First-principles data

| Crystal | Space group | Case | Functional | Remark | ¹⁸¹Ta anisotropic hyperfine parameter b (A∥ = a + 2b) [MHz] |
|---|---|---|---|---|---|
| HfO2 | Pca2_1 | tantalum-for-hafnium substitution neighboring a zirconium-for-hafnium substitution, charge -1, spin 1, about C1 symmetry, nucleus: Ta with 7 O at 2.12 to 2.30 Å, part of the defect and with the most spin | DD-PBE0 on HSE06 geometries | transition-metal guests' couplings missed their lab check; the electron may be partly the host's own; the orbital term is left out, and may be large; the isotropic part lacks core polarization | 15.6 |